According to DFT (r2SCAN), Ca2Cu4ZnGe3 (space group P-4m2) has a real part of the dielectric constant at a wavelength of 633 nm of -9.2 and an absorptive part ε2 of the complex permittivity for 633 nm light of 11.
At the DFT (r2SCAN) level, Zn₂Cu₂Ba₃P₄ (space group P3̄m1) shows a real part of the dielectric constant at a wavelength of 633 nm of 15 and an absorptive part ε2 of the complex permittivity for 633 nm light of 9.8.
At the DFT (r2SCAN) level, PdAg2Zn5 (space group I4/mmm) shows a real part of the dielectric constant at a wavelength of 633 nm of -11 and an absorptive part ε2 of the complex permittivity for 633 nm light of 12.
According to r2SCAN+rVV10, La₄AsSeS₂ (space group P2/m) has a real part of the dielectric constant at a wavelength of 633 nm of 1.1 and an absorptive part ε2 of the complex permittivity for 633 nm light of 1.6.
At the DFT (r2SCAN) level, Ga₄ScLa (space group P6/mmm) shows a real part of the dielectric constant at a wavelength of 633 nm of 0.36 and an absorptive part ε2 of the complex permittivity for 633 nm light of 20.
At the DFT (r2SCAN) level, Al₂Pt₄TiTh (space group R3̄m) shows a real part of the dielectric constant at a wavelength of 633 nm of -1.6 and an absorptive part ε2 of the complex permittivity for 633 nm light of 22.
At the r2SCAN+rVV10 level, Ta₂InTe₄ (space group Imm2) shows a real part of the dielectric constant at a wavelength of 633 nm of 15 and an absorptive part ε2 of the complex permittivity for 633 nm light of 9.0.
At the DFT (r2SCAN) level, Y6Zn2Bi (space group Immm) shows a real part of the dielectric constant at a wavelength of 633 nm of -1.8 and an absorptive part ε2 of the complex permittivity for 633 nm light of 15.
According to DFT (r2SCAN), AlRuVTa (space group F4̄3m) has a real part of the dielectric constant at a wavelength of 633 nm of 23 and an absorptive part ε2 of the complex permittivity for 633 nm light of 27.
At the DFT (r2SCAN) level, Al₂Au₃Pd (space group C2/m) shows a real part of the dielectric constant at a wavelength of 633 nm of -13 and an absorptive part ε2 of the complex permittivity for 633 nm light of 14.
According to DFT (r2SCAN), Ga₄Pt₃ScLa₂ (space group P4̄m2) has a real part of the dielectric constant at a wavelength of 633 nm of -5.5 and an absorptive part ε2 of the complex permittivity for 633 nm light of 19.
At the DFT (r2SCAN) level, AlTa₂B₆ (space group P6/mmm) shows a real part of the dielectric constant at a wavelength of 633 nm of -0.28 and an absorptive part ε2 of the complex permittivity for 633 nm light of 23.
At the DFT (r2SCAN) level, Rh₂La₂GeSi (space group P4mm) shows a real part of the dielectric constant at a wavelength of 633 nm of 5.0 and an absorptive part ε2 of the complex permittivity for 633 nm light of 14.
At the DFT (r2SCAN) level, Sc8P3Te4S (space group R-3m) shows a real part of the dielectric constant at a wavelength of 633 nm of 4.2 and an absorptive part ε2 of the complex permittivity for 633 nm light of 11.
At the DFT (r2SCAN) level, Pt₃YLa₂Ge₄ (space group P4̄m2) shows a real part of the dielectric constant at a wavelength of 633 nm of 0.63 and an absorptive part ε2 of the complex permittivity for 633 nm light of 17.
According to DFT (r2SCAN), MoNbHf (space group I4mm) has a real part of the dielectric constant at a wavelength of 633 nm of 6.1 and an absorptive part ε2 of the complex permittivity for 633 nm light of 30.